Within r2SCAN+D3(BJ), the (110) facet of AgRuScZr (space group No. 99) (4.5 Å film) is found to have a surface energy of 1.70 J/m2.
The (11-20) surface of VMoN2 (space group P-6m2) (5.6 Å film) was studied in PBEsol+DMFT, where its largest lasting moment of a d shell in the paramagnet equals 0.462 μB, its largest instantaneous moment of a d shell equals 1.786 μB and its mass enhancement of the quasiparticles equals 1.318.
Within HSE06, the (001) facet of AsBiSr (space group No. 63) (8.7 Å film) (remark: doubtful: the cells may differ in a second way, such as a distortion that only some of them made, so their differences needn't come from the stated change) is found to have a work function of 3.63 eV.
Within HSE06, the Se_N defect (site 1 of 3) in N5TaW4 (space group No. 187) (1 in 20) (remark: doubtful: the cells may differ in a second way, such as a distortion that only some of them made, so their differences needn't come from the stated change) is found to have a density of states within about 0.4 eV of the Fermi level of 0.283 states/eV per atom.
Within HSE06, the (010) facet of AgNiSe3 (space group No. 12) (17.3 Å film) is found to have a calculated band gap of 0.00 eV.
Within r2SCAN, the Zr_Zn× defect in AgZn6Zr2 (space group No. 191) (27-atom cell, from the pure elements) is found to have a formation energy of 0.97 eV.
Within r2SCAN, Y3BiTe2 (space group C2/m) is found to have an elastic Debye temperature of 230.2 K.
The Si_Ge defect (next to 4 Ni, 1 Pd and 4 Pt) in Ge2Ni2PdPt (space group No. 99) (1 in 8) was studied in r2SCAN+SOC, where its substitution energy equals -0.79 eV.
The (001) facet of ClO3PbV (space group No. 62) (7.1 Å film) was studied in r2SCAN, where its mean distance to the nearest neighbour equals 2.030 Å, its distance between the film's outermost nuclei equals 6.901 Å and its shortest distance between two atoms equals 1.590 Å.
The Cu_Ga× defect (site 3 of 3) in Cu3Ga4IrSr2 (space group No. 115) (30-atom cell) was studied in r2SCAN, where its mean outward shift of the defect site's first shell of neighbours equals -0.061 Å and its largest shift of a host atom equals 0.194 Å.
Within PBEsol, the (100) surface of MoRuAl4 (space group Cmmm) (6.8 Å film) is found to have a work function of 4.45 eV.
Within r2SCAN, the Li_Au defect in AuPd2Pt (space group No. 12) (1 in 9) is found to have a substitution energy of -1.35 eV.
Within PET-MAD-S 1.6 (machine-learned potential), a neutral W-on-Cu antisite (14-fold site) in WRuCu2Al6 (space group Amm2) (30-atom cell, from the pure elements) is found to have a formation energy of 0.84 eV.
Na substituting for Li (site 1 of 2) in Li2BeSiTe4 (space group I-4) (1 in 8) was studied in r2SCAN0, where its calculated widest gap near the Fermi level equals 3.040 eV and its calculated gap between filled and empty levels equals 3.040 eV.
I5In4Tl (space group No. 71) was studied in HSE03, where its calculated smallest direct gap equals 1.813 eV.
The Sb_Ti× defect in Nb2SbTi (space group No. 131) (32-atom cell) was studied in HSE12, where its density of states within about 0.4 eV of the Fermi level equals 0.546 states/eV per atom.